First-principles data

Within DD-r²SCANH, HfPt2Se8Sn (space group P2/m, no. 10) is found to have a theoretical max. energy gap near EF of 0.856 eV and a theoretical electronic gap between occupied and empty levels of 0.856 eV.

Within RS-DDH, AgBC4N4 (space group P-43m, no. 215) is found to have a theoretical max. energy gap near EF of 8.111 eV and a theoretical electronic gap between occupied and empty levels of 8.111 eV.

Within HLE16, Ba3Sr4O7 (space group Immm) is found to have a theoretical max. energy gap near EF of 3.938 eV and a theoretical electronic gap between occupied and empty levels of 3.938 eV.

Within HSE06 hybrid DFT, a Vac_S× center (6-fold site) in Ba6S8Zr (space group Fm-3m, no. 225) (30-site supercell) (remark: doubtful) is found to have a theoretical max. energy gap near EF of 2.518 eV.

Within HSE06 hybrid DFT, an As_Bi center (next to 1 Sb and 5 Se) in Bi3SbSe3 (space group P21/m, no. 11) (sublattice concentration 1/12) (remark: doubtful: the cells may differ in a second way, such as a distortion that only some of them made, so their differences needn't come from the stated change) is found to have a theoretical max. energy gap near EF of 0.882 eV and a theoretical electronic gap between occupied and empty levels of 0.882 eV.

As6Ga7P (space group R3m, no. 160) was studied in B3LYP, where its theoretical max. energy gap near EF equals 1.662 eV and its theoretical electronic gap between occupied and empty levels equals 1.662 eV.

Within HISS, FeO4Se (space group Pmn21, no. 31) (remark: not the ground state; doubtful) is found to have a theoretical max. energy gap near EF of 4.422 eV.

A Ge_Sn center in Cd2Se4Sn (space group I-4, no. 82) (sublattice concentration 1/5) was studied in HSE06 hybrid DFT, where its theoretical max. energy gap near EF equals 1.745 eV and its theoretical electronic gap between occupied and empty levels equals 1.745 eV.